Computed values

With ωB97X-D3(BJ), we obtain for gaseous HfO(OH)2 (name: dihydroxooxohafnium) a shortest center-to-ligand Hf-O distance of 1.767 Å, a longest Hf–O distance from the central atom to a ligand of 1.971 Å, a smallest O–Hf–O valence angle of 115 degrees and a max. bond angle O-Hf-O of 118 degrees. With PBE0-D3(BJ), we obtain for gaseous Hf(OMe)3(OtBu) a shortest Hf-O bond in the coordination sphere of the central atom of 1.913 Å, a longest Hf–O coordination distance at the Hf center of 1.916 Å, an IAO atomic charge at the Hf center of 1.56 e and a q(Hf) of the central atom from Bader analysis of 2.69 e.